1. Ba2ZnSn (space group Fm-3m, no. 225), point defect Sr_Ba, 1 in 16: r2SCAN ΔE_sub 0.0 eV
2. Pt2Pd4GeSi2 (space group P1), neutral Pd-on-Pt antisite (3-fold site), 27-atom cell, from the pure elements: r2SCAN energy of formation -0.2 eV
3. TiSi2C3 (space group P3m1, no. 156), (11-20) surface, 4.7 Å film: HSE06 EA 4.5 eV
4. Ba3Cu2O5 (space group Immm, no. 71), (010) surface, 8.1 Å film: r2SCAN electronic density of states near the Fermi level (within about 0.2 eV) 0.686 states/eV per atom
5. Ga7AlN5P3 (space group Pm, no. 6), point defect V_N[0] (site 2 of 5), 32-atom cell: r2SCAN mean outward relaxation of the nearest neighbours around the defect -0.039 Å, maximum change in position of a host atom 0.693 Å
6. Ti2CuAl4 (space group R3m, no. 160), (11-20) surface, 5.6 Å film: r2SCAN electronic density of states near the Fermi level (within about 0.2 eV) 0.785 states/eV per atom
7. MgCdZnSe3 (space group P3m1), P substituting for Se (next to 1 Cd and 3 Mg), 1 in 12: PBEsol+D3(BJ) (remark: doubtful: it includes the strain energy of another functional's geometry) ΔE_sub 2.6 eV
8. TiAl3-type Pd3In (space group I4/mmm, no. 139): r2SCAN-L electronic density of states near the Fermi level (within about 0.4 eV) 0.522 states/eV per atom
9. Pb7S5SeTe (space group Imm2, no. 44): HSE06 theoretical maximum gap around the Fermi energy 0.662 eV, theoretical occupied-unoccupied gap 0.662 eV
10. Ag2ZnIn (space group I4/mmm, no. 139), point defect Cd_Ag, 1 in 16: HSE06 electronic density of states near the Fermi level (within about 0.4 eV) 0.266 states/eV per atom
11. wolframite-type MgWO4 (space group P2/c), (001) surface, 4.9 Å film: PBEsol surface energy γ 1.0 J/m²
12. Au6CuInSn8 (space group P-3m1, no. 164), point defect Cu_i[0], 48-atom cell, from the pure elements: PET-OMat-S (machine-learned potential) energy of formation 0.0 eV
13. Pt5B2 (space group C2/c, no. 15), (001) surface, 11.4 Å film: HSE06 theoretical band gap 0.0 eV
14. ScMnGe (space group P4/nmm, no. 129), (001) surface, 13.4 Å film: PBEsol mean nearest-neighbour distance 2.565 Å, separation of the film's two opposite outermost atomic planes 10.94 Å, shortest interatomic distance 2.479 Å
15. MgLa2Ni4Sb3 (space group P-4m2): HSE06 electronic density of states near the Fermi level (within about 0.4 eV) 0.395 states/eV per atom
16. LaZnAl (space group Imm2, no. 44), (100) surface, 6.9 Å film: HSE06 theoretical band gap 0.0 eV
17. Mg2ScSn (space group P4/mmm, no. 123), point defect V_Sc[0], 32-atom cell, from the pure elements: PET-OMAD-S (machine-learned potential) energy of formation 1.6 eV
18. Hf2Mo3Cr (space group R-3m, no. 166), point defect Mo_Cr[0], 24-atom cell, from the pure elements: HSE06 (remark: doubtful: it includes the strain energy of another functional's geometry) energy of formation -1.3 eV
19. Sc4FeCo3 (space group Fmmm, no. 69): PBEsol (remark: doubtful: it relaxed to a cell whose proportions differ from the given one's by over 8%) electronic density of states near the Fermi level (within about 0.4 eV) 0.826 states/eV per atom
20. Bi3Se4 (space group #166), Al incorporated on the Bi sublattice (site 2 of 2), 1 in 12: vdW-DF3-opt1 electronic density of states near the Fermi level (within about 0.4 eV) 0.418 states/eV per atom
21. InGaAl4As6 (space group Cm, no. 8): HSE06 volume 24 Å³/atom
22. La3RhNi2Sn3, thin film exposing the (10-10) face, about 13 Å thick (on the ordered crystal's own axes), with Y for the outermost La: r2SCAN electronic density of states near the Fermi level (within about 0.2 eV) 0.513 states/eV per atom
23. Pt3GeBi5, (10-10) film, about 11 Å thick (on the ordered crystal's own axes): HSE06 theoretical band gap 0.0 eV
24. NbCrN (space group P4/nmm), neutral N-on-Cr antisite, 24-atom cell: HSE12 electronic density of states near the Fermi level (within about 0.4 eV) 0.267 states/eV per atom